[r2SCAN with half a core hole] amorphous In-Ga-Zn oxide (In:Ga:Zn = 1:1:4), O atom (neighbours Zn at 2.05 Å (which has 4 O), In at 2.06 Å (5 O), In at 2.12 Å (6 O), In at 2.16 Å (6 O)), defect-free, quenched sample 4, 1 eV broadening, energy scale calibrated to ZnO's measured peak (remark: not checked against measurements; a learned potential made the glass): absolute height of the 1st of 2 peaks in the oxygen K-edge absorption spectrum = 0.94 Mb, absolute height of the 2nd of 2 peaks in the oxygen K-edge absorption spectrum = 1.01 Mb
[r2SCAN meta-GGA] a regular In-O bond near the interface of amorphous HfO2 on amorphous In3GaZn2O8, 2.3 Å into the amorphous In3GaZn2O8 from interface 1, total charge 0, reaction: In-O + H2 → In-H + H-O (remark: one path at one site in one model; the bonds that change differ from those named; not checked against measurements): ΔE‡ (forward) = 1.08 eV, barrier height for the reverse reaction = 0.39 eV, reaction energy ΔEr (EFS − EIS) = 0.69 eV
[DFT (PBEsol)] Ca/Ge co-doped rocksalt AlN with 8.33% Ca and 8.33% Ge on the cation sites, stress-free, one quasi-random Al40Ca4Ge4N48 cell (remark: the same calculation in r2SCAN+rVV10 missed its lab check): energy referenced to the wurtzite polymorph = 255.5 meV per formula unit
[HSE06+rVV10 on r2SCAN+rVV10 geometries] one Ir atom on free-standing pristine monolayer InSe (remark: the same calculation in r2SCAN+rVV10 missed its lab check): depth of the deepest binding site below the free-atom energy (positive if bound) = 5.65 eV, ETS (through-sheet penetration, free atom = 0) = -3.36 eV
[r2SCAN+rVV10//PBE0-D3(BJ)] gas-phase reaction OCHNCO → NHCO + CO (remark: the same calculation in ωB97M-V missed its lab check on main-group barriers): Eyring activation enthalpy at 298 K (single step) = 219.9 kJ/mol
[r2SCAN ΔSCF] amorphous indium gallium zinc oxide with an atomic ratio of In:Ga:Zn = 2:1:2, In atom (neighbours O at 2.03, 2.05, 2.12, 2.23 and 2.43 Å; nearest metal Zn at 3.15 Å; 2.76 Å from the defect) at interstitial H (charge +1; as a hydroxyl; nearest metals Zn at 2.4 Å, Zn at 2.5 Å, In at 2.8 Å, Ga at 3.0 Å and In at 3.1 Å) (remark: not checked against measurements; a learned potential made the glass; without the cell's charged background, about 0.2 eV higher per unit of positive charge): XPS chemical shift ΔEb of the In 3d level relative to its mean in the defect-free film = 0.43 eV
[r2SCAN+rVV10] polar orthorhombic (Pca21) Hf0.5Zr0.5O2 with Mg on 3.12% of the cation sites and compensating vacancies on 1.56% of the O sites, clamped to the polar phase's (111) plane at +3% biaxial strain, in its own lowest orientation, one quasi-random Zr16Hf15MgO63 cell (remark: not checked against measurements): theoretical bandgap (counting any defect levels) = 4.12 eV
[ωB97M-V//ωB97X-D3(BJ)] gas-phase dissociation CuH(vtms)⁻ → Cu(vtms)⁻ (as loosely held pieces) + H, vtms: vinyltrimethylsilane (remark: not checked against measurements): fragmentation energy at 0 K = 3.03 eV
[PW6B95-D3(BJ)//ωB97X-D3(BJ)] an intermediate of the gas-phase ligand exchange Al(N(CH3)2)3 + BH3 → AlH(N(CH3)2)2 + BH2N(CH3)2, singlet, with both the old and the new bonds (remark: not checked against measurements): enthalpy change from the free reactants at 298 K = -184.4 kJ/mol
[DFT (PBEsol)] coincidence interface of Cu(111) with Ta-terminated WC-type TaN(0001), matched at 4:3 surface cells, rotated by 30°, TaN strained by -0.6% and -0.6% (remark: not checked against measurements; an idealized interface): energy per unit area to cleave the Cu just behind its interfacial layer = 3.20 J/m^2
[r2SCAN+rVV10] Pd adatom on a free-standing 1H-MoS2 monolayer with a single top-side S vacancy, biaxially stretched by 2%, where it lands from above (remark: this method missed its lab check): height relative to the layer mid-plane (negative below) = 1.82 Å
[transition-state theory on r2SCAN+rVV10] clean molybdenum (110) surface, reaction Mo(PhEt)2 → Mo(PhEt)* + PhEt* (Mo(PhEt)2 = bis(ethylbenzene)molybdenum) at a full inhibitor layer of acetylacetone (enol) (bound by Hacac → C5H7O2* + ½ H2; 3.3 per nm²), less one molecule per cell,, 1.54 nm² cell, gas at 10 Pa (remark: not checked against measurements; from a constrained structure, not a true saddle; the top may be a constrained point on the way into the layer; with estimated vibrations): base-10 logarithm of the Arrhenius A factor for reaction from the adsorbed precursor state in s⁻¹ at 250 °C = 12.5, log10 k_fwd (k_fwd in s⁻¹, adsorbed reactant) at 250 °C = -16.9
[RPBE on rescaled r2SCAN geometries] gold [No. 225], unsupported 0.44-nm-thick nanosheet with (110) faces, made, 3 atomic layers (remark: not checked against measurements): formation energy per atom relative to the parent bulk crystal at 0 K = 0.373 eV per atom, energy relative to bulk, normalised to the nominal surface area (T = 0 K) = 0.72 J/m^2
[PBEsol (partly with r2SCAN force constants) + T-matrix and Boltzmann transport] indium gallium zinc oxide [No. 160], Ti incorporated on the Ga sublattice, ordered model, charge +1, no free-carrier scattering, 1e20 defects/cm³ (remark: the same calculation in r2SCAN missed its lab check on dopants that give free carriers; the defect's scattering is probably a little low; the real, disordered material conducts heat much less well): 300 K lattice thermal conductivity k⊥c = 24.7 W/(m·K), lattice thermal conductivity along the c axis at 300 K = 18.2 W/(m·K)
[transition-state theory on optB88-vdW//r2SCAN+rVV10 (no better than guessing on published processes)] bare ruthenium(0001) versus amorphous SiO2, OH coverage 4.1 nm⁻², initial uptake of tricarbonyl(trimethylenemethane)ruthenium after the inhibitor C6H6 (100 Pa; a full layer wherever it stays), precursor at 10 Pa (remark: r2SCAN+rVV10 missed its lab check on sticking probabilities; first steps on ideal surfaces, not a film's selectivity; one patch of a glass that a learned potential made; the reference surface relaxed to a lower form; the slab has a lower form; this approach missed its lab check on selectivity; uptake on Ru(0001) is rough): log10 of the uptake selectivity for Ru(0001) over SiO2 (ratio of rates) at 150 °C = -5.7
[r2SCAN-D4/SMD//B3LYP-D4] aqueous silicon–hydrogen bond oxidation in the SiH(SiH3)2–H cluster model of Si with Cl2 as the oxidizer, 3 further explicit waters, etchant at 1 mol/L, one-step oxidation (remark: this method missed its lab check): reactant-complex free energy at 25 °C, referenced to the free reactants = 29.9 kJ/mol, Gibbs energy of the transition state relative to the separated reactants (Si-O forms, H-Cl forms, Si-H breaks, Cl-Cl breaks and 2 H transfers, 25 °C) = 43.5 kJ/mol, Gibbs energy ΔG of the post-reactive complex relative to the reactants at infinite separation (25 °C) = -283.0 kJ/mol
[r2SCAN+rVV10] TiBr4 on hydroxylated monoclinic ZrO2(-111) with 4.5 bridging OH per nm², coverage 0.75 per nm², intact (remark: a bond of the surface opens): closest bonding distance of adsorbate Br to surface Zr = 2.91 Å, closest bonding distance of adsorbate Ti to surface O = 1.93 Å, minimum H-bond length, surface O-H···Br (H···acceptor distance) = 2.18 Å, largest change in Br–Ti bond distance upon adsorption = 0.321 Å
[r2SCAN+rVV10] freestanding (100)-oriented film of θ-phase Al2O3 (C2/m, 6 cation layers thick), indexed on a 11.8 × 2.9 × 5.6 Å cell, 2×1 cell, with 3 H2O taken up on each face per 33 Å² cell (remark: not checked against measurements; some molecules are loosely bound and turn easily; sensitive to the arrangement of H; the k-mesh can miss a band edge): Eea relative to the bulk conduction-band edge (mean of both sides) = -0.08 eV
[rev-vdW-DF2] CH2CO adsorbed on Si-terminated IrSi(011) (axes b < a < c) (remark: this method missed its lab check on binding energies): harmonic ΔG_ads at 200 °C, 10 Pa = -0.63 eV, harmonic ΔG_ads at 300 °C, 10 Pa = -0.35 eV, harmonic ΔG_ads at 400 °C, 10 Pa = -0.06 eV
[DFT (PBEsol)] α-cristobalite SiO2(101) with 4.9 NH2 per nm², band of the rock of CH3 bonded to C (mixed with the C-C stretch of CH3 bonded to C; the 3rd highest in wavenumber of 4 such; 2 modes per cell) at the reacting site after the step N-H* + Hf(NEtMe)4 → N-Hf(NEtMe)3* + HNEtMe, 1.6 nm² cell (remark: not checked against measurements; one of several forms of this termination; the product may have lower forms): IR intensity per cell with the field normal to the surface = 18 km/mol
[ωB97M-V/C-PCM//B3LYP-D4] aqueous-phase reaction of OH⁻ with the hydrogen-terminated Si10 cage that cleaves the Si(OH)2-Si bond at an edge site representing the (100) surface, 3 further explicit waters, etchant at 1 mol/L, associative path (remark: this method missed its lab check; in ωB97M-V/SMD it lies below a neighboring minimum, so is no barrier from that side): ΔG‡ of TS2 (Si–Si scission, 25 °C) measured from the separated reactants = -6.5 kJ/mol
[r2SCAN on r2SCAN+rVV10 geometries] clean Si(100)-p(2×2) with buckled dimers, surface Si atom (bonded to 3 Si, and to N of the adsorbate; 0.4 Å below the adsorbate-free surface's top heavy atom) beside intact adsorbed HNMe2, coverage 0.85 per nm²: Bader effective charge of silicon in the ground state = 0.25 e, q_Bader(Si) with the core hole (hole charge included) = -0.57 e
[RPBE] Si dangling bond back-bonded to three C atoms near the SiO2/4H-SiC(11-20) interface, 0.8 Å into the 4H-SiC from interface 1, total charge 0, reaction: Si• + H2 → Si-H + H (remark: one path at one site in one model; the same calculation in HSE06 missed its lab check): initial-state energy, EIS, with the lone neutral dangling bond and H2 in the gas phase as the energy zero = 0.37 eV, apparent reaction barrier measured from the isolated neutral dangling bond and gaseous H2 = 1.15 eV, E(separated products) − E(separated reactants) = 0.92 eV
[rev-vdW-DF2] SiH2F(ads) → SiHF(ads) + H(ads) on Si-terminated Mo3Si(110) (remark: not checked against measurements): reaction energy relative to isolated adsorbed species, without coadsorbate interactions = 0.12 eV